At the LDA level, Al2Ga2As3Sb [Pmm2] (remark: doubtful: it includes the strain energy of another functional's geometry) shows a mixing enthalpy with respect to Pmm2 Al4As3Sb and Pmm2 Ga4As3Sb of 3.647 meV atom⁻¹.